Calculated properties

[r²SCAN] Sr2Ni4SnAs3 [P-4m2]: E_form = -0.61 eV atom⁻¹
[r2SCAN+rVV10] C10H6N2O6Re2 [P21/m, No. 11]: E_form = -0.38 eV atom⁻¹
[r²SCAN] SnSO4 [P21/c, No. 14]: E_form = -1.46 eV atom⁻¹ [measured: SnSO4 (Pnma): formation enthalpy -887 kJ/mol (298.15 K)]
[r²SCAN] Cu4Au3 [Immm]: E_form = -0.05 eV atom⁻¹
[r2SCAN+U] Co3Mn3Ti2O16 [Cm, No. 8]: E_form = -1.78 eV atom⁻¹
[r2SCAN+U] Li5PuO5 [C2/m, No. 12]: E_form = -2.43 eV atom⁻¹
[r²SCAN] IrZnBi [I4/mmm, No. 139]: E_form = -0.04 eV atom⁻¹
[r2SCAN+U+rVV10] RbMgCo2Br8 [P-1, No. 2]: E_form = -1.01 eV atom⁻¹
[r²SCAN] CaPd6Si4 [P-6m2]: E_form = -0.74 eV atom⁻¹
[r²SCAN] Ni3IrGa2 [P2/m, No. 10]: E_form = -0.26 eV atom⁻¹
[r²SCAN] Y4Ru2In5 [P2/m, No. 10]: E_form = -0.48 eV atom⁻¹
[r2SCAN+rVV10] C7H3N3O4 [Pbcn, No. 60]: E_form = 0.01 eV atom⁻¹
[r²SCAN] ordered Hf0.5Ti0.5B2 [Immm, No. 71]: E_form = -1.06 eV atom⁻¹
[r²SCAN] SrV2O6 [C222, No. 21]: E_form = -2.82 eV atom⁻¹
[r²SCAN] SrEuH2Br2 [P4mm, No. 99]: E_form = -1.58 eV atom⁻¹
[r²SCAN] Y2Fe3Ge5 [Ibam, No. 72]: E_form = -0.40 eV atom⁻¹